With r²SCAN, we obtain for ScPd<sub>2</sub>Cu (P4/mmm) a maximum ρλ over the transport axes of 43.6 ×10⁻¹⁶ Ω m².